## beta-Si3N4 in P63/m, hexagonal, silicon self-interstitial (Si_i), overall spin moment 1 μB when the defect charge is -1, 0 μB when it is -2
r2SCAN results
remark: from an extrapolated curve; such barriers missed their lab check, and real ones can be far lower
classical activation energy for hole capture at charge -2, from the CC diagram: 2.39 eV

## I–Ba pair (neutral atoms, isolated), lowest state found, head-on (180° c.m. scattering), c.m. energies
scalar-relativistic MP2 results
remark: not checked against measurements; less sure, as one determinant describes the pair poorly
minimum internuclear distance at a collision energy of 1000 eV: 0.754 Å

## Ru, cobalt-vacancy complex (Co_Ru–Va_Ru), at the lowest point of the migration energy curve
RPBE results
solute local moment: 0.8 Bohr magnetons
change in total magnetic moment due to the defect: 0.8 Bohr magnetons

## hafnium nitride (HfN) in Fm-3m, cubic, hydrogen interstitial defect (H_i), in equilibrium with H2 at 1 bar, compound phases excluded
RPBE on rescaled r2SCAN geometries results
remark: not checked against measurements
log₁₀ solubility of H (H/host atomic ratio) at 100 °C: -25.5
log₁₀ solubility of H (H/host atomic ratio) at 400 °C: -15.8
log₁₀ solubility of H (H/host atomic ratio) at 800 °C: -11.3

## fluorinated (0001)-oriented alpha-phase Al2O3, fluorine areal density 10.2×10¹⁴ cm⁻², reaction Al(NMe2)2* + F* + Ga(NMe2)3(g) → Al(NMe2)3* + GaF(NMe2)2(g) at a top Al atom (originally bonded to 3 F and 3 O), for a reconstructed variant of the surface, lateral cell area 1.37 nm²
HSE06-D3(BJ)//r2SCAN+rVV10 results
remark: not checked against measurements; a state may be metastable; the starting site has a lower form; the surface has many rebuilt forms, and lower ones may exist
ΔE_rxn for the ligand-uptake step: 0.57 eV

## gas-phase dissociative ionization e⁻ + SbH2Me → SbH2 + CH3⁺ + 2 e⁻
PBE0-D3(BJ)//ωB97X-D3(BJ) results
remark: not checked against measurements
thermochemical onset at 0 K: 12.35 eV

## intermetallic NiAl in Pm-3m, cubic, gold-on-nickel substitution (Au_Ni), rich conditions defined by equilibrium with the elemental solids or by vacancy formation energies falling to zero, other intermetallic or compound phases disregarded
r2SCAN results
remark: not checked against measurements
E_sol(Au), Ni-rich, μ_Au = E_bulk(Au): 1.17 eV
E_sol(Au), Al-rich, μ_Au = E_bulk(Au): 0.12 eV

## the gas-phase dissociative ionization e⁻ + Ti(tBu)Cl3 → Ti(tBu)Cl2⁺ + Cl + 2 e⁻
r2SCAN-D4//ωB97X-D3(BJ) results
remark: not checked against measurements
thermochemical onset at 0 K: 11.39 eV

## a-In–Ga–Zn–O with cation ratio In:Ga:Zn = 2:3:1, O atom (neighbours Ga at 1.95 Å (which has 5 O), Zn at 1.99 Å (4 O), In at 2.13 Å (6 O); 3.48 Å from the defect) at an O vacancy (charge 0; the missing O was bonded to 1 In and 2 Ga; nearest metals In at 1.4 Å, Ga at 2.0 Å, Ga at 2.5 Å, Zn at 3.5 Å and Ga at 3.5 Å)
r2SCAN results
remark: not checked against measurements; a learned potential made the glass; with the core hole its sign may differ
initial-state O 1s core-level binding energy shift relative to the O average in the defect-free film: 0.12 eV
O 1s binding energy shift in the initial-state approximation, relative to the same atom without the defect: -0.43 eV

## (2×1) reconstruction of clean Si(001), band of the scissor of GeH2 bonded to Ge and Si (mixed with the scissor of GeH2 bonded to Ge; one mode per cell) at the reacting site after the step Ge2H6(g) → Ge2H5* + H* (at neighbouring atoms of two dimers in one row (bare Si and bare Si)), supercell cross-section 2.4 nm²
PBEsol results
remark: not checked against measurements; the product may have lower forms; rough, from few k-points
in-plane IR intensity per cell (x + y): 9.5 km/mol

## 4H-SiC in P63mc, As on Si's site next to B on C's site, 4H polytype, charge 0, on the C site with 4 Si at 1.89 Å and the Si site with 4 C at 1.89 to 1.90 Å
r2SCAN results
q_Bader(Si) for one atom 3.9 Å from the defect center: 2.74 e

## Si2 on the Si-terminated (10-12) surface of NbSi2
rev-vdW-DF2 results
net Bader charge of the adsorbate: -0.19 e
work function shift on adsorption at 1 adsorbate per 1.53 nm²: -0.05 eV
ω_max of the adsorbate (harmonic): 449 cm⁻¹

## KPb2 in P63/mmc, r2SCAN structure
PBEsol + Boltzmann transport with a constant relaxation time results
remark: the same calculation in r2SCAN missed its lab check on Hall coefficients for a constant mean free path
weak-field ordinary Hall coefficient at 295 K with the magnetic field along the a axis: -3.74 ×10⁻¹⁰ m³/C
low-field ordinary Hall coefficient R_H at 295 K for B ∥ c: 0.976 ×10⁻¹⁰ m³/C
ordinary R_H at 295 K (low-field limit, directional average, negative if electron-like): -2.17 ×10⁻¹⁰ m³/C

## the aqueous cleavage of the Si-N bond of Si(OH)3-N(SiH3)2 (a cluster model of silicon nitride) by H2F3⁻, 3 further explicit waters, etchant at 1 mol/L, associative path
ωB97M-V/SMD//B3LYP-D4 results
remark: this method missed its lab check; ωB97M-V's Si-N barriers are far below those from measured etch rates
gas-phase electronic contribution to ΔG‡ at 25 °C: -71.6 kJ/mol
continuum solvation correction ΔΔG_solv to the free-energy barrier at 25 °C: 42.4 kJ/mol
contribution of the zero-point energy change to the free energy of activation at 25 °C: 15.2 kJ/mol
thermal enthalpy contribution to the Gibbs free energy of activation at 25 °C: -4.3 kJ/mol
−TΔS‡ at 25 °C: 68.5 kJ/mol

## cubic diamond (C), substitutional oxygen (O_C), under the most favourable growth conditions for the dopant, Δμ_O = -2.1 eV and Δμ_C = 0.12 eV relative to the elemental phases
r2SCAN with HSE06 band edges results
remark: not checked against measurements
defect formation energy of the +2 charge state for E_F at the valence band edge: 4.67 eV
defect formation energy of the +1 charge state for E_F at the valence band edge: 5.13 eV
defect formation energy of the -1 charge state for E_F at the valence band edge: 11.37 eV

## amorphous In-Zn-O with In:Zn = 1:3, In atom (bonded to 6 O at 2.11 to 2.40 Å), defect-free, melt-quenched sample 2
r2SCAN with semicore states results
remark: such values missed their lab check, which had only other elements; a learned potential made the glass
¹¹⁵In quadrupolar coupling constant C_Q: -211 MHz

## a Ge dangling bond (backed by two Ge and one O) near the interface of GeO2 on Ge(001), 0.9 Å into the Ge from interface 1, total charge +1, reaction: Ge-H + H in a bond of the channel → bare Ge + H2
r2SCAN results
remark: one path at one site in one model; not checked against measurements
ΔE_rxn: 0.07 eV

## stack of MoSe2, MoSe2 and WSe2 (bottom to top) in AbA CaC BcB stacking, stacking written from the bottom layer up, anion sites capitalized, lattice mismatch fully accommodated by strain
LDA results
remark: not checked against measurements
in-plane lattice parameter a: 3.247 Å
electrostatic potential step Δφ across the slab (vacuum above minus below): 182.7 mV
2D sheet polarization normal to the plane (positive toward the top): 1.618 pC/m

## Ir(111), with a quarter layer of O in fcc hollows (2×2), N atom (bonded to O, and to Ir of the surface) of intact adsorbed NO, coverage 0.98 per nm²
r2SCAN ΔSCF on r2SCAN+rVV10 geometries results
binding energy E_b of the nitrogen 1s level with respect to the Fermi energy after calibration to one experimental line: 400.82 eV

## dimerized (100) face of Si0.5Ge0.5, each dimer carrying OH on its silicon atom and H on its germanium atom, with the OH groups zigzagging from side to side along the row, C atom (in C2H6In; bonded to 3 H and In; one of 2 alike) of reacted InMe3 (split into C2H6In (on Ge and O) and CH3 (on Si)), coverage 0.82 × 10¹⁴ cm⁻²
r2SCAN ΔSCF on r2SCAN+rVV10 geometries results
remark: its lab check passed, but had no case like this; one random arrangement of the alloy; other products may be lower
carbon 1s ionisation energy referred to the adsorbate-free surface's vacuum level after calibration against a single measured line: 287.93 eV

## TaF4(AsH3) + F⁻ channel of DEA to gaseous TaF5(AsH3)
ωB97M-V//ωB97X-D3(BJ) results
remark: not checked against measurements
thermochemical onset at 0 K: 2.79 eV

## aqueous-phase reaction of Si(OH)3(OSi(OH)3) with H2O to give two molecules of Si(OH)4, purely implicit solvation in pure water, undissociated molecules at 1 M
r2SCAN-D4/SMD//B3LYP-D4 results
remark: checked against only a few measurements
Gibbs free energy of reaction at 25 °C: -0.7 kJ/mol

## a single Co adatom on Co(0001) with Al in a quarter of its top layer
r2SCAN+rVV10 results
remark: this method missed its lab check on metal adatoms; the added element's arrangement is assumed
atomic adsorption energy with respect to the isolated atom (negative means binding): -3.866 eV

## quartz (SiO2) in P3221, trigonal, defect pair of a boron-on-silicon substitution and a phosphorus-on-silicon substitution (B_Si–P_Si), net charge 0 e
r2SCAN results
q_Bader(Si) for one atom 3.2 Å from the defect center: 3.23 e
q_Bader(Si) for one atom 3.5 Å from the defect center: 3.24 e
q_Bader(Si) for one atom 3.6 Å from the defect center: 3.23 e
q_Bader(Si) averaged over 2 atoms 3.9 Å from the defect center: 3.23 e
q_Bader(Si) for one atom 4.7 Å from the defect center: 3.23 e
q_Bader(O) for one atom 4.8 Å from the defect center: -1.61 e